Computed values

α-NaAlO2 [R-3m]
functional: DFT-r2SCAN
theoretical density: 3.64 g/cm^3
ΔE vs. competing phases: 25 meV per atom
atomisation energy per atom: 5.38 eV/atom
measured: density 3.61 g/cm³ (α-NaFeO2 type, high-pressure form, synthesised at 110 kbar and 900 C)